First-principles data

With r2SCAN + a wind-force scattering model, we obtain for the exchange of a host Si atom with a neighboring Si vacancy in Ti5Si3 in P6_3/mcm, hexagonal (hop length 3.88 Å, hop vector (0, -0.39, 0.5) in units of the lattice vectors a, b, c) (remark: this method missed its lab check; may be far off, as the crystal has few carriers; not relaxed in its magnetic state; the calculated sign isn't robust; its sign is often wrong in transition metals; the jump passes through an intermediate minimum) an electron-wind parameter K = ρZ_wind for I ∥ jump vector, counted negative when the wind drives the atom along the electron flow of -45 μΩ cm, a wind-force parameter K = Z*_w ρ for c-axis current (negative when the electron wind pushes the atom along the electron flow) of 46 μΩ cm and an electron-wind parameter K, effective wind charge number multiplied by resistivity, current in the basal plane perpendicular to c (negative sign: push along the electron flow) of -115 μΩ cm.